Calculated properties

The 197Au nuclear gamma resonance (NGR) spectrum of cubic Y12Ni6Au (space group Im-3, no. 204) was studied in DFT (r2SCAN), where its quadrupole splitting (Au) equals 0.00 mm/s.
Within DFT (r2SCAN), the 197Au nuclear gamma resonance (NGR) spectrum of cubic ScMgAgAu (space group F-43m, no. 216) is found to have a quadrupole splitting (Au) of 0.00 mm/s.
Within DFT (r2SCAN), the 197Au nuclear gamma resonance (NGR) spectrum of cubic HfAgAu2 (space group Fm-3m, no. 225) is found to have a quadrupole splitting (Au) of 0.00 mm/s.
The 197Au nuclear gamma resonance (NGR) spectrum of cubic Sr2Ca6Au (space group Fm-3m, no. 225) was studied in DFT (r2SCAN), where its quadrupole splitting (Au) equals 0.00 mm/s.